Computed values

gaseous W(O)HF3 by PBE0-D3(BJ) => W-O bond length (central atom to ligand) 1.669 Å, W-H bond length (central atom to ligand) 1.705 Å, shortest center-to-ligand W-F distance 1.840 Å, longest W–F distance from central atom to ligand 1.856 Å, intrinsic atomic orbital charge on the central W 2.05 e, central-atom W charge from Bader charge analysis 3.01 e